crystal; space group; theory; result
rhombohedral AgSnSe2; R-3m, rhombohedral; r2SCAN meta-GGA; "daylight through a 10 nm film 30 %; width of hyperbolic range 0.00 eV; mean interband ε2 from 800 to 2500 nm 1.2"
monoclinic Pd5Bi2Sb2; C2/m, monoclinic; r2SCAN meta-GGA; "quadrupole coupling size (Sb) 105 MHz; highest NQR line (Sb) 28.8 MHz"